* Sn vacancy in freestanding monolayer 1T-SnS2: HSE06 (remark: the same atoms are lower as another defect; one charge is never the lowest in HSE06 (negative U); such values missed their lab check) transition level above valence band (+2/+1) 0.73 eV, transition level below conduction band (+2/+1) 1.79 eV, transition level relative to the vacuum level (+2/+1) -6.71 eV, transition level above valence band (+1/0) 0.63 eV, transition level below conduction band (+1/0) 1.89 eV, transition level relative to the vacuum level (+1/0) -6.81 eV
* gallium arsenide, Ga vacancy defect (Vac(Ga)), net spin moment: 2 μB for charge -1, 1 μB for charge -2: HISS (remark: this method missed its lab check) transition level above valence band (-1/-2) 0.67 eV, transition level below conduction band (-1/-2) 1.04 eV
* substitutional Re on the Mo site in freestanding 2H-MoSe2 monolayer: dielectric-dependent range-separated hybrid r²SCAN (remark: such values missed their lab check) transition level above valence band (+1/0) 1.51 eV, transition level below conduction band (+1/0) 0.93 eV, transition level relative to the vacuum level (+1/0) -4.48 eV, transition level above valence band (0/-1) 2.27 eV, transition level below conduction band (0/-1) 0.16 eV, transition level relative to the vacuum level (0/-1) -3.71 eV
* B-niobium(V) oxide [C2/c], Mo interstitial (Mo(i)): HSE06 (remark: a lower state may be missing; the guest may have taken a host atom's site; less sure for a partly filled d or f shell; an unsure finite-size correction; the host's gap is unsure; this method missed its lab check) transition level above valence band (+6/+5) 1.79 eV, transition level below conduction band (+6/+5) 2.38 eV
* substitutional Ir on the Mo site in freestanding 2H-MoS2 monolayer: rev-vdW-DF2 (remark: such values missed their lab check) transition level above valence band (0/-1) 1.39 eV, transition level below conduction band (0/-1) 0.34 eV, transition level relative to the vacuum level (0/-1) -4.77 eV
* indium gallium zinc oxide [R3m], In-site Be (Be(In)): r²SCAN with HSE06 band edges (remark: a charge may not be stable; the carriers may be the host's own; the host's gap may be too narrow; the carriers probably lie mostly on the host's atoms; this method missed its lab check) transition level above valence band (+3/+2) 0.18 eV, transition level below conduction band (+3/+2) 2.85 eV
* interstitial cobalt within the layer of free-standing single-layer 1T-PtSe2: HSE06 (remark: the same atoms are lower as another defect; a charge is only barely stable; such values missed their lab check) transition level above valence band (+1/0) 0.03 eV, transition level below conduction band (+1/0) 1.95 eV, transition level relative to the vacuum level (+1/0) -6.11 eV
* alpha-quartz silica [P3221], O-site F (F(O)), net spin moment: 0 μB for charge +1, 1 μB for charge 0: r2SCAN (remark: one charge is never the lowest (negative U); this method missed its lab check) transition level above valence band (+1/0) 4.54 eV, transition level below conduction band (+1/0) 2.07 eV
* β-silicon nitride, C interstitial (C(i)), global-minimum configuration found for each charge state: DD-r²SCAN (remark: not checked against measurements) transition level above valence band (-1/-2) 4.24 eV, pressure coefficient of the transition level's height above the valence band (-1/-2) 19 meV/GPa, pressure coefficient of the transition level's depth below the conduction band (-1/-2) -5 meV/GPa
* α-aluminum oxide, Al-site Mo (Mo(Al)), global-minimum configuration found for each charge state: DD-r²SCAN (remark: not checked against measurements) transition level above valence band (+1/0) 4.30 eV, pressure coefficient of the transition level's height above the valence band (+1/0) 8 meV/GPa, pressure coefficient of the transition level's depth below the conduction band (+1/0) 42 meV/GPa
* wurtzite cadmium sulphide [P63mc], Cd-site Ta (Ta(Cd)): r²SCAN+rVV10 with HSE06 band edges (remark: spin-orbit coupling matters here, and is left out; less sure for a partly filled d or f shell; an unsure finite-size correction) transition level above valence band (+3/+2) 0.98 eV, transition level below conduction band (+3/+2) 1.25 eV
* silicon, Mn interstitial (Mn(i)): r²SCAN with HSE06 band edges (remark: a lower state may be missing; less sure for a partly filled d or f shell) transition level above valence band (+1/0) 0.76 eV, transition level below conduction band (+1/0) 0.38 eV; vs measured: Si (Fd-3m): defect level above the valence band 0.75 eV (for Mn, donor (0/+), interstitial), defect level below the conduction band 0.42 eV (for Mn, donor 0/+, interstitial)
* P on the S sublattice in 2D Janus WSSe (2H, free-standing monolayer): dielectric-dependent range-separated hybrid r²SCAN (remark: such values missed their lab check) transition level above valence band (+1/0) -0.03 eV, transition level below conduction band (+1/0) 2.79 eV, transition level relative to the vacuum level (+1/0) -6.14 eV, transition level above valence band (0/-1) 1.06 eV, transition level below conduction band (0/-1) 1.70 eV, transition level relative to the vacuum level (0/-1) -5.05 eV
* O interstitial in amorphous In-Ga-Zn-O (In:Ga:Zn = 4:1:1), site forming a peroxide in charge state 0, one O bonded to Zn (2.04 Å) and two In (2.20 and 2.46 Å), the other to two In (2.10 and 2.35 Å): HSE06 (remark: a learned potential made the glass; not checked against measurements, and a related check on crystals missed; one site in one model) transition level above valence band (0/-2) 1.37 eV
* ordered Ge0.25Si0.75 [P-4m2], Ge-site Sr (Sr(Ge)), ordered alloy: G₀W₀@r²SCAN + r²SCAN relaxation energies (remark: not converged with the cell's size; not checked against measurements) transition level above valence band (0/-1) 0.64 eV
* rhombohedral antimony(III) telluride, H interstitial (H(i)): DD-RSH-CAM (remark: an unsure finite-size correction; a lower state may be missing; spin-orbit coupling matters here, and is left out; a charge may not be stable; this method missed its lab check) transition level above valence band (+1/-1) 0.05 eV, transition level below conduction band (+1/-1) 0.23 eV
* hexagonal lanthana [P-3m1], Pt interstitial (Pt(i)): DD-RSH-CAM (remark: a lower state may be missing; spin-orbit coupling matters here, and is left out; less sure for a partly filled d or f shell; r2SCAN misplaces the host's 4f levels; the host's gap may be too wide; this method missed its lab check) transition level above valence band (+4/+2) 2.10 eV, transition level below conduction band (+4/+2) 4.18 eV, transition level above valence band (+2/0) 3.10 eV, transition level below conduction band (+2/0) 3.18 eV
* ordered Hf0.5Zr0.5O2 [Cmmm], Hf-site La (La(Hf)): DD-RSH-CAM (remark: less sure for a partly filled d or f shell; a lower state may be missing; the carriers may be the host's own; a charge may not be stable; this method missed its lab check) transition level above valence band (+1/0) 0.86 eV, transition level below conduction band (+1/0) 5.59 eV
* C [Fd-3m], Au on C's site, in its lowest form at each charge: DD-r²SCAN (remark: the spin is unsure) transition level above valence band (+1/0) 1.79 eV, pressure coefficient of the transition level's height above the valence band (+1/0) 3 meV/GPa, pressure coefficient of the transition level's depth below the conduction band (+1/0) 2 meV/GPa
* monoclinic hafnia, Hf-site Be (Be(Hf)), M_tot = 0 μ_B at q = 0, M_tot = 1 μ_B at q = -1, metastable state at q = -1: HISS (remark: it has rearranged away from the named sites; the same atoms are lower as another defect; one charge is never the lowest (negative U); this method missed its lab check) transition level above valence band (0/-1) 2.42 eV, transition level below conduction band (0/-1) 4.15 eV
* CH substituting for Te in freestanding monolayer 2H-MoTe2: dielectric-dependent range-separated hybrid r²SCAN (remark: a charge is only barely stable; such values missed their lab check) transition level above valence band (+1/0) 0.06 eV, transition level below conduction band (+1/0) 1.84 eV, transition level relative to the vacuum level (+1/0) -5.34 eV
* InSe (monolayer, freestanding) with an in-plane pair of adjacent V_Se defects: rev-vdW-DF2 (remark: such values missed their lab check) transition level above valence band (+2/+1) -0.27 eV, transition level below conduction band (+2/+1) 1.74 eV, transition level relative to the vacuum level (+2/+1) -6.43 eV, transition level above valence band (+1/0) 0.16 eV, transition level below conduction band (+1/0) 1.30 eV, transition level relative to the vacuum level (+1/0) -5.99 eV
* luzonite Ga0.75Al0.25As [P-43m], Al-site Zn (Zn(Al)), ordered alloy: DD-RSH-CAM + a hydrogenic model with r²SCAN's band mass (remark: this method missed its lab check) transition level above valence band (0/-1) 0.04 eV, transition level below conduction band (0/-1) 1.84 eV
* monoclinic arsenic selenide [P21/c], As-site Hf (Hf(As)), site 4e (3 × Se, mean bond length 2.42 Å): HSE06 (remark: spin-orbit coupling matters here, and is left out; less sure for a partly filled d or f shell; a charge may not be stable; this method missed its lab check) transition level above valence band (+1/0) 1.41 eV, transition level below conduction band (+1/0) 0.64 eV, transition level above valence band (0/-1) 1.63 eV, transition level below conduction band (0/-1) 0.43 eV, transition level above valence band (-1/-2) 1.80 eV, transition level below conduction band (-1/-2) 0.25 eV